Computed values

Task: estimate the r2SCAN-D4//PBE0-D3(BJ) result for the gas-phase reaction AlH(CH3)2 → Al(CH2)(CH3) + H2 (remark: the same calculation in ωB97M-V missed its lab check on main-group barriers).
Answer: Eyring activation enthalpy at 298 K (single step) 270.6 kJ mol⁻¹

Task: estimate the optB88-vdW//r2SCAN+rVV10 result for the reaction OH* + BuNH2 → C4H10N* + H2O (BuNH2 = butylamine) on a-SiO2 with an OH site density of 4.1 sites/nm² (1.45 nm² cell) (remark: not checked against measurements; one patch of a glass that a learned potential made; the slab has a lower form).
Answer: overall energy change of reaction from isolated reactants to isolated products 0.15 eV and ΔEr for non-interacting reactants going to non-interacting products, with the surface annealed -0.06 eV

Task: estimate the PBE0-D3(BJ) result for the gas-phase reaction Ti(C5Me5)H3 → Ti(C5Me5)H2 + H.
Answer: d(Ti-H) to the leaving ligand in the reactant 1.722 angstrom, Σ(Wiberg-Mayer bond orders) to the leaving ligand 0.81, relaxed force constant of the bond that breaks 156 N/m, QTAIM charge of the leaving ligand in the reactant -0.51 e and electronic dissociation energy with fragments kept at their geometries in the reactant 262 kJ mol⁻¹

Task: estimate the r²SCAN result for Y-doped wurtzite GaN with Y on 16.7% of cation sites ((0001) film at -1% biaxial strain, one quasi-random Ga40Y8N48 cell, single domain) (remark: the same calculation in r2SCAN+rVV10 missed its lab check).
Answer: out-of-plane d33,f of a substrate-clamped film 3.59 pm/V